1. SrMg11Ni [C2/m], neutral Mg-on-Ni antisite, 52-atom cell, from the pure elements: SevenNet-l3i5 (machine-learned potential) E_f 0.23 eV
2. Lu4PtCd [#216], neutral V(Cd) defect, 24-atom cell, chemical potentials of the pure elements: PET-OMat-S (machine-learned potential) E_f 2.00 eV
3. AuCu7Sn8 [#10], neutral H(i) defect, 32-atom cell, chemical potentials of the pure elements: r2SCAN E_f 0.87 eV
4. Ca2PtAl3 [#166], neutral Ca(Al) defect, 24-atom cell, chemical potentials of the pure elements: PBEsol E_f 1.75 eV
5. Zr3Ta4C7 [#1], neutral V(C) defect (site 3 of 7), 42-atom cell, chemical potentials of the pure elements: r2SCAN+SOC (remark: doubtful: it includes the strain energy of another functional's geometry) E_f 0.75 eV
6. TiPd3Zn2 [P4/mmm], neutral Pd vacancy (next to 4 Pd and 8 Zn), 24-atom cell, from the pure elements: r2SCAN+rVV10 (remark: doubtful: it includes the strain energy of another functional's geometry) E_f 1.73 eV
7. Pb4CdS5 [#71], neutral Pb(S) defect (site 1 of 3), 30-atom cell, chemical potentials of the pure elements: optB88-vdW (remark: doubtful: it includes the strain energy of another functional's geometry) E_f 3.90 eV
8. TiNbWRu [#47], neutral Ti(Nb) defect, 32-atom cell, chemical potentials of the pure elements: PBEsol E_f -0.30 eV